DFT results

gaseous RhCp(CO)(PH3), name: carbonyl(cyclopentadienyl)(phosphine)rhodium / ωB97M-V//ωB97X-D3(BJ) / change in the cation's energy on relaxing from the neutral's geometry -0.35 eV
layered Ruddlesden-Popper perovskite Sr$_2$HfO$_4$, epitaxial (001) film, 0% in-plane biaxial strain, P42/ncm symmetry / HSE06 on r²SCAN+rVV10 geometries (remark: not checked against measurements) / calculated band gap 5.4 eV
the aqueous cleavage of the Si-Sb bond of SiH2(OH)-SbH2 (a cluster model of antimony-doped silicon) by OH⁻, 3 further explicit waters, etchant at 1 mol/L, associative path / ωB97M-V/SMD//B3LYP-D4 (remark: this method missed its lab check; the change with temperature is unreliable) / Gibbs energy barrier at 80 °C (largest rise from the reactants or any minimum reached first) 53.7 kJ/mol / log10 of the Eyring rate per bond in s⁻¹ (80 °C, 1 mol/L of etchant) 4.9
Al$_5$Mo (space group R$\bar{3}$c), Al_Mo-V_Mo pair / RPBE (remark: not checked against measurements) / binding energy (positive if they attract) (Mo vacancy and Al on Mo's site) 0.09 eV
F on O's site in amorphous In-Zn oxide (In:Zn = 1:3), at an O site originally bonded to Zn at 1.99 Å, Zn at 2.02 Å, In at 2.13 Å, In at 2.30 Å / hybrid DFT (HSE06) (remark: a learned potential made the glass; not checked against measurements; one site in one model) / reaction energy of filling the O vacancy (negative if favourable) (from ½F2, charge 0 when empty and +1 when filled, Fermi level at the conduction band minimum) -3.99 eV / reaction energy of filling the O vacancy (negative if favourable) (from ½F2, charge +2 when empty and +1 when filled, Fermi level at the conduction band minimum) -3.72 eV
gas-phase DEA pathway of Ru(PF$_3$)$_4$ with Ru(PF$_3$)$_3$⁻ as the ionic fragment and PF$_3$ as the neutral fragment / PBE0-D3(BJ)//ωB97X-D3(BJ) (remark: not checked against measurements) / thermochemical threshold energy at 0 K -0.62 eV
P42/nmc tetragonal ZrO$_2$ containing 6.25% titanium on the metal sites, on a (001) polar-phase template at -1% epitaxial strain, in its own energetically favored orientation, one Zr$_{30}$Ti$_2$O$_{64}$ quasirandom configuration / DFT (r2SCAN) (remark: the same calculation in r2SCAN+rVV10 missed its lab check) / energy relative to the polar Pca21 film 21.0 meV per formula unit
free pair of neutral osmium and bismuth atoms, lowest-energy state found, ratio of the interatomic potential to the unscreened nuclear repulsion / scalar-relativistic r²SCAN (remark: not checked against measurements) / screening function (1 Å apart) 0.00415 / screening function (1.1 Å apart) 0.00293
W (space group Im$\bar{3}$m), C–vacancy complex, C in 5-fold W coordination / DFT (r2SCAN) / shortest C-W distance 2.12 Å / distance of C from the nearest ideal W site (a vacated one) 1.32 Å
process C$_2$F$_5$(g) + e⁻ → C$_2$F$_4$(g) + F⁺(g) + 2e⁻, parent molecule: pentafluoroethyl radical / CCSD(T)//ωB97X-D3(BJ) (remark: not checked against measurements) / thermochemical threshold energy at 0 K 20.43 eV
ZnO (P63mc) with Si on 2.08% of the Zn sites (8.8×10²⁰ cm⁻³), periodic array of neutral dopants, at the undoped r2SCAN lattice, no spin-orbit coupling / DFT (r2SCAN) (remark: not checked against measurements) / Fermi level above the conduction band edge (undoped host with as many electrons in jellium) 1.481 eV
amorphous carbon-doped silicon oxide (SiCOH) with a methyl/Si molar ratio of one third (represented by Si$_{30}$C$_{10}$O$_{55}$H$_{30}$), one NH3 molecule, at the minimum-energy site of one simulation cell, centre 2.63 Å from the closest atom of the guest-free glass, closest contact H···O = 2.51 Å / r²SCAN+rVV10 (remark: not checked against measurements; the glass is a bond-switching model) / solution energy (from the free gas, negative if bound) -0.45 eV / zero-point correction to the solution energy 0.05 eV